formula & case & method & argon Bader net charge at a total defect charge of 0 [e] \\
\hline
cubic diindium trioxide & Ar interstitial & r²SCAN & -0.03 \\